Simulation summary

Crystal, Symmetry, System, Functional, Directionally averaged κL at room temperature from the r2SCAN phonon BTE with one element's mass altered [W m-1 K-1], "Phonon thermal conductivity κph in the highest-κ direction at room temperature, from the Boltzmann equation with r2SCAN and a modified mass for one element [W m-1 K-1]", Minimum over directions of the lattice thermal conductivity κl at room temperature from r2SCAN Boltzmann transport with mass substitution on one element [W m-1 K-1], κ_lat anisotropy ratio (max/min) at room temperature from the r2SCAN phonon BTE with mass substitution on a single element, "Direction-averaged κL at room temperature without isotope scattering (r2SCAN phonon BTE, modified atomic mass for one element) [W m-1 K-1]", "Mean relative phonon linewidth at room temperature (BTE, r2SCAN, one element's mass changed) [%]"
1T-germanium disulfide, No. 164, "temperature: 300, mass of: Ge, mass: 118.7", "Boltzmann equation in r2SCAN+rVV10, with Ge's mass set to 118.7", 7.70, 10.60, 1.89, 5.62, 7.83, 2.90
zinc selenite, No. 62, "temperature: 300, mass of: Zn, mass: 24.3", "Boltzmann equation in r2SCAN, with Zn's mass set to 24.3", 2.25, 2.43, 1.96, 1.24, 2.26, 4.76